SmBr3 (Cmcm): theory against experiment

Density: calculated: r2SCAN+rVV10 5.56 g/cm³ | measured: 5.4 g/cm³ (rhombic)
Formation energy: calculated: r2SCAN+rVV10 -2.166 eV/atom | measured: -216 kcal/mol, or -2.34 eV/atom (formation enthalpy, 298 K); -857 kJ/mol, or -2.22 eV/atom (formation enthalpy)